Computed values

La3AgAl3Ge2 (space group P31m, no. 157)
functional: DFT-r2SCAN
lattice parameter a: 7.364 Å
unit-cell edge length c: 4.479 Å

SnAt2 (space group P6_3mc, no. 186), 2D sheet, 1L
functional: r²SCAN+rVV10
electron band mass: 0.20 m_e

LaRhGa3 (space group I4mm), (100) surface, 4.3 Å film
functional: r²SCAN+SOC
DOS within ~0.2 eV of E_F: 0.961 states/eV per atom

lacunar spinel V4GaSe8 (space group F-43m, no. 216), (0 0 1) face, 10.0 Å thick film
functional: DFT-HSE06
remark: doubtful: the cells may differ in a second way, such as a distortion that only some of them made, so their differences needn't come from the stated change
ionisation energy: 6.25 eV

La2YFe9 (space group R-3m, no. 166), neutral V_Fe (site 2 of 3), 36 atoms per supercell, pure elements as reference
functional: DFT-PBEsol
ΔE_f: 1.57 eV

In2AlNAs2 (space group P3m1, no. 156), (11-20) face, 5.9 Å thick film
functional: DFT-PBEsol
calculated lowest direct bandgap: 0.619 eV

AgCu4AuSn2 (space group Amm2)
functional: DFT-r2SCAN
lattice parameter a: 4.403 Å
cell length b: 5.910 Å
unit-cell edge length c: 9.663 Å

AgTlO2 (space group R-3m, no. 166)
functional: DFT-HSE06
remark: doubtful: it includes the strain energy of another functional's geometry
ΔE_f: -0.40 eV/atom

iron dinitride (FeN2) (space group Pnnm, no. 58), (0 1 0) face, 9.1 Å thick film
functional: TM
remark: doubtful
E_vac − E_F: 4.21 eV

Ru2CoCuAl4, (110)-oriented slab, ≈8-Å-thick layer
functional: DFT-HSE06
remark: doubtful
E_vac − E_F: 4.79 eV

RuCo2CuAl4 (space group R-3m, no. 166), neutral V_Co, 32-site supercell
functional: DFT-r2SCAN
DOS within ~0.4 eV of E_F: 0.471 states/eV per atom

B2 CoAl (space group Pm-3m), Zn substituting for Al, 1 in 16
functional: BEEF-vdW
substitution energy: 1.12 eV

In5GeSeS3 (space group Cm, no. 8)
functional: PET-OMat-S (machine-learned potential)
elastic Debye temperature θ_D: 223.0 K

VPd2NiGe2 (space group P2_1/m, no. 11), (1 0 0) face, 12.4 Å thick film
functional: DFT-r2SCAN
E_surf: 0.98 J m-2

zirconium diiodide (ZrI2), Cl_I (site 1 of 2) in a sheet, 1 out of 24
functional: DFT-PBEsol
CBM depth below vacuum: 3.69 eV

cadmium indate (CdIn2O4) (space group I4_1/amd, no. 141), Te_Cd, 1 out of 4
functional: DFT-r2SCAN
lattice parameter a: 6.565 Å
unit-cell edge length c: 9.273 Å
mean dopant-site bond length (CN = 4): 2.376 Å
relative change in volume per atom: 2.634 %